Computed values

When single tungsten adatom on suspended monolayer MoS2 (1H polytype) without defects (at the saddle point for penetration through the sheet) is calculated with r2SCAN+rVV10, the distance from the sheet's mid-plane is 0.38 Å, the Bader charge of W is 1.12 e, the Hirshfeld moment of W is 0.03 μB, the net spin moment is 0 μB, the shortest W-S distance is 2.23 Å and the shortest W-Mo distance is 2.43 Å.
When Zr adatom on free-standing tetravacancy graphene (missing one C and its 3 nearest neighbours) (at the saddle point for penetration through the sheet) is calculated with r2SCAN+rVV10, the distance from the sheet's mid-plane is 0.02 Å, the Bader charge of Zr is 2.15 e, the Hirshfeld moment of Zr is 0.00 μB, the net spin moment is 0 μB, the shortest Zr-C distance is 2.33 Å and the deformation energy of the sheet is 5.08 eV.
When Au adatom on free-standing N-doped monovacancy graphene, with the 3 atoms around the C vacancy replaced by N (at the saddle point for penetration through the sheet) is calculated with r2SCAN+rVV10, the distance from the sheet's mid-plane is 1.16 Å, the Bader charge of Au is 0.53 e, the Hirshfeld moment of Au is 0.00 μB, the net spin moment is 0 μB, the shortest Au-N distance is 1.90 Å and the deformation energy of the sheet is 4.86 eV.
We ran r2SCAN+rVV10 on single hafnium adatom on suspended monolayer MoS2 (1H polytype) without defects (where the atom settles on the sheet) (remark: this method missed its lab check) and found that its distance from the sheet's mid-plane is 3.15 Å.
When single Hf atom on freestanding monolayer h-BN with a tetravacancy (one N and its three nearest neighbours missing) (where the atom settles on the sheet) is calculated with r2SCAN+rVV10 (remark: this method missed its lab check), the distance from the sheet's mid-plane is 0.01 Å.
We ran r2SCAN+rVV10 on a lone K atom on free-standing defective graphene with a two-atom vacancy (where the atom settles on the sheet) (remark: this method missed its lab check) and found that its distance from the sheet's mid-plane is 2.34 Å.
We ran r2SCAN+rVV10 on single Re atom on freestanding graphene with a divacancy whose 4 edge carbons each bind a single H (at the global minimum of the potential energy surface) (remark: a lower state that displaces an atom of the sheet isn't counted) and found that its distance from the sheet's mid-plane is 0.65 Å, its Bader charge of Re is 1.07 e, its Hirshfeld moment of Re is 1.00 μB, its net spin moment is 1 μB, its shortest Re-H distance is 1.79 Å and its shortest Re-C distance is 2.09 Å.
When lone zirconium adatom on suspended monolayer 1H-WS2 with a tungsten monovacancy (where the atom settles on the sheet) is calculated with r2SCAN+rVV10 (remark: this method missed its lab check), the distance from the sheet's mid-plane is 0.00 Å.
When single Mg atom on freestanding monolayer h-BN with a tetravacancy (one N and its three nearest neighbours missing) (where the atom settles on the sheet) is calculated with r2SCAN+rVV10 (remark: this method missed its lab check), the distance from the sheet's mid-plane is 0.00 Å.
We ran r2SCAN+rVV10 on Br/h-BN (one atom on a pristine free-standing monolayer) (position: landing site) and found that its distance from the sheet's mid-plane is 2.74 Å, its Bader charge of Br is -0.23 e, its magnetic moment in the PAW sphere of Br is 0.50 μB, its shortest distance from the guest Br to the sheet's N is 2.71 Å, its largest displacement of an atom of the sheet is 0.06 Å and its net spin moment is 1 μB.
We ran r2SCAN+rVV10 on one Sr atom on free-standing pristine monolayer InSe (at the transition state for passing through) and found that its distance from the sheet's mid-plane is 0.18 Å, its Bader charge of Sr is 1.39 e, its Hirshfeld moment of Sr is 0.00 μB, its net spin moment is 0 μB, its shortest Sr-In distance is 3.07 Å and its shortest Sr-Se distance is 3.12 Å.
When N/h-BN (one atom on a pristine free-standing monolayer) (position: landing site) is calculated with r2SCAN+rVV10, the distance from the sheet's mid-plane is 1.49 Å, the Bader charge of N is -0.65 e, the magnetic moment in the PAW sphere of N is 0.66 μB, the shortest distance from the guest N to the sheet's B is 1.51 Å, the shortest distance from the guest N to the sheet's N is 1.53 Å and the largest displacement of an atom of the sheet is 0.58 Å.
When single calcium adatom on suspended monolayer MoTe2 (1H polytype) without defects (where the atom settles on the sheet) is calculated with r2SCAN+rVV10 (remark: this method missed its lab check), the distance from the sheet's mid-plane is 3.91 Å.
We ran r2SCAN+rVV10 on single aluminum adatom on suspended monolayer MoSe2 (1H polytype) without defects (where the atom settles on the sheet) (remark: this method missed its lab check) and found that its distance from the sheet's mid-plane is 3.43 Å.
We ran r2SCAN+rVV10 on one In atom on free-standing graphene with a divacancy whose 4 rim atoms are alternately substituted by N and O (at the saddle point for penetration through the sheet) and found that its distance from the sheet's mid-plane is 1.38 Å, its Bader charge of In is 0.92 e, its Hirshfeld moment of In is 0.21 μB, its net spin moment is 1 μB, its shortest In-O distance is 2.24 Å and its shortest In-N distance is 2.42 Å.
We ran rev-vdW-DF2 on single gallium adatom on suspended monolayer NbS2 (1H polytype) without defects (where the atom settles on the sheet) (remark: the same calculation in r2SCAN+rVV10 missed its lab check) and found that its distance from the sheet's mid-plane is 3.45 Å.
When Au single atom + V_Se(top) + V_Se(bottom), same column, in free-standing 1H-MoSe2 monolayer (where the atom settles on the sheet) is calculated with r2SCAN+rVV10 (remark: this method missed its lab check), the distance from the sheet's mid-plane is 2.12 Å.
We ran r2SCAN+rVV10 on one Mg atom on free-standing pristine monolayer GaSe (where it lands) (remark: this method missed its lab check) and found that its distance from the sheet's mid-plane is 5.22 Å.
When one He atom on free-standing pristine monolayer h-BN (in its physisorption well) is calculated with r2SCAN+rVV10, the distance from the sheet's mid-plane is 3.05 Å, the Bader charge of He is 0.00 e, the shortest distance from the guest He to the sheet's B is 3.35 Å, the shortest distance from the guest He to the sheet's N is 3.36 Å, the largest displacement of an atom of the sheet is 0.01 Å and the net spin moment is 0.00 μB.
We ran r2SCAN+rVV10 on one W atom on free-standing monolayer h-BN with a single B vacancy, at 6% biaxial tension (where it lands) (remark: this method missed its lab check) and found that its distance from the sheet's mid-plane is 0.79 Å.
We ran r2SCAN+rVV10 on one Pd atom on free-standing monolayer 1H-MoS2 with Re in place of one Mo (where it lands) (remark: this method missed its lab check) and found that its distance from the sheet's mid-plane is 2.80 Å.
We ran r2SCAN+rVV10 on single strontium adatom on suspended monolayer TiS2 (1T polytype) without defects (at the saddle point for penetration through the sheet) and found that its distance from the sheet's mid-plane is 0.09 Å, its Bader charge of Sr is 1.43 e, its Hirshfeld moment of Sr is 0.00 μB, its net spin moment is 0 μB, its shortest Sr-S distance is 2.70 Å and its shortest Sr-Ti distance is 2.72 Å.
When single tin adatom on suspended monolayer HfS2 (1T polytype) without defects (at the saddle point for penetration through the sheet) is calculated with r2SCAN+rVV10, the distance from the sheet's mid-plane is 0.92 Å, the Bader charge of Sn is 0.28 e, the Hirshfeld moment of Sn is 0.00 μB, the net spin moment is 0 μB, the shortest Sn-S distance is 2.50 Å and the shortest Sn-Hf distance is 2.73 Å.
We ran r2SCAN+rVV10 on one Na adatom on freestanding intact graphene with the in-plane lattice expanded by 6% biaxially (where the atom settles on the sheet) (remark: this method missed its lab check) and found that its distance from the sheet's mid-plane is 2.18 Å.
When an isolated Cl atom on a suspended pristine bilayer of hexagonal SiO2 (position: landing site) is calculated with r2SCAN+rVV10, the distance from the sheet's mid-plane is 4.42 Å, the Bader charge of Cl is -0.04 e, the magnetic moment in the PAW sphere of Cl is 0.69 μB, the shortest distance from the guest Cl to the sheet's O is 2.75 Å, the largest displacement of an atom of the sheet is 0.14 Å and the net spin moment is 1 μB.
When single tin adatom on suspended monolayer SnS2 (1T polytype) without defects (at the saddle point for penetration through the sheet) is calculated with r2SCAN+rVV10 (remark: the highest hop lies on one face, not in the crossing), the distance from the sheet's mid-plane is 3.11 Å, the Bader charge of Sn is 1.03 e, the Hirshfeld moment of Sn is 0.00 μB, the net spin moment is 0 μB, the shortest Sn-S distance is 2.48 Å and the deformation energy of the sheet is 5.27 eV.
When one Au atom on suspended single-layer 1T-HfS2 with a closest-spaced pair of V_S, one per face (where the atom settles on the sheet) is calculated with r2SCAN+rVV10 (remark: this method missed its lab check), the distance from the sheet's mid-plane is 1.57 Å.
We ran r2SCAN+rVV10 on atomic nitrogen (one atom) on free-standing pristine ML 1H-WS2 (position: landing site) and found that its distance from the sheet's mid-plane is 3.06 Å, its Bader charge of N is -0.95 e, its magnetic moment in the PAW sphere of N is 0.53 μB, its shortest distance from the guest N to the sheet's S is 1.53 Å, its largest displacement of an atom of the sheet is 0.06 Å and its net spin moment is 1 μB.
When one Ir atom on a free-standing 1H-MoSe2 sheet missing one complete MoSe_6 trigonal prism (at the global minimum of the potential energy surface) is calculated with r2SCAN+rVV10, the distance from the sheet's mid-plane is 0.09 Å, the Bader charge of Ir is -0.57 e, the Hirshfeld moment of Ir is 0.03 μB, the net spin moment is 1 μB, the shortest Ir-Mo distance is 2.35 Å and the shortest Ir-Se distance is 2.39 Å.
When one Xe atom on free-standing monolayer h-BN with a triangular nine-atom hole (six B and three N) whose 9 rim atoms each carry one H (at the transition state for permeation) is calculated with r2SCAN+rVV10, the distance from the sheet's mid-plane is 0.02 Å, the lateral distance from the defect's centre is 0.44 Å, the Bader charge of Xe is 0.04 e, the shortest distance from the guest Xe to the sheet's H is 2.43 Å, the widening of the opening (mean in-plane move of the nearest atoms away from the guest) is 0.15 Å and the largest displacement of an atom of the sheet is 0.58 Å.
We ran r2SCAN+rVV10 on one Mo atom on free-standing pristine monolayer 1H-MoTe2 (at the transition state for passing through) and found that its distance from the sheet's mid-plane is 2.65 Å, its Bader charge of Mo is 0.49 e, its Hirshfeld moment of Mo is 2.98 μB, its net spin moment is 4 μB, its shortest Mo-Te distance is 2.50 Å and its shortest Mo-Mo distance is 3.02 Å.
We ran r2SCAN+rVV10 on Al single atom + V_Te(top) + V_Te(bottom), same column, in free-standing 1H-MoTe2 monolayer (where the atom settles on the sheet) (remark: this method missed its lab check) and found that its distance from the sheet's mid-plane is 2.01 Å.